{"formula": "AlSiCN", "sg": "No. 156", "case": "element: C", "xc": "r²SCAN-L", "mean shielding of ¹³C [ppm]": 141.7, "spread of ¹³C's shielding between its sites [ppm]": 0}